Crystal & Symmetry & Theory & Result \\
\hline
Sn₂AsTe & R3̄m & rev-vdW-DF2 & volume 27.8 Å3/atom \\
Mn4CoPd3 & Im-3m & DFT (r2SCAN) & maximum on-site magnetic moment 3.96 μ_B; saturation magnetization 1.89 T; spin polarization ratio at the Fermi energy (absolute value) 7 %; min(E_non-FM) − E_FM 52 meV per magnetic atom \\